Within LAK on r2SCAN geometries, an O atom (bonded to 3 In and 1 Zn at 1.99 to 2.25 Å) in amorphous InGaZnO4 (cooled at 3 K/ps) (defect-free, quenched sample 4) (remark: such values missed their lab check; a learned potential made the glass; the sign means little, as η is near 1) is found to have a quadrupole coupling C_Q of ¹⁷O of -2.06 MHz.